| formula | space group | method | E_form [eV/atom] |
|---|---|---|---|
| ReKO3 | Pm-3m, cubic | DFT-PBE | -1.70 |